LiAgSO4 (I-4) / DFT (r2SCAN) (remark: doubtful) / hole conductivity effective mass (directional harmonic mean): 8.036 m0
LiAuBr2 (R-3m) / DFT (r2SCAN) / hole conductivity effective mass (directional harmonic mean): 1.313 m0
NaMg2AlS4 (I-42m) / r2SCAN+rVV10 (remark: doubtful) / hole conductivity effective mass (directional harmonic mean): 1.798 m0
Ge5SSe3Te (R3m) / BLYP / hole conductivity effective mass (directional harmonic mean): 0.366 m0
CsRbMn2Br6 (P-6m2) / r2SCAN+rVV10 (remark: not the ground state; doubtful) / hole conductivity effective mass (directional harmonic mean): 1.066 m0
W2SeTe3 (Cm) / r2SCAN+rVV10 (remark: doubtful) / hole conductivity effective mass (directional harmonic mean): 1.167 m0
Li9Sb2As (Immm) / mBJ / hole conductivity effective mass (directional harmonic mean): 0.373 m0
LuLF (I41/a) / WC (remark: doubtful) / hole conductivity effective mass (directional harmonic mean): 7.518 m0